Simulation summary

r2SCAN meta-GGA run on Ru atom inserted into amorphous CaMgSi2O6, q = +3, ensemble mean over amorphous models, lowest-energy site in each (remark: this method missed its lab check; a learned potential made the glass) finished: first-neighbour distance of the Ru atom = 1.98 angstrom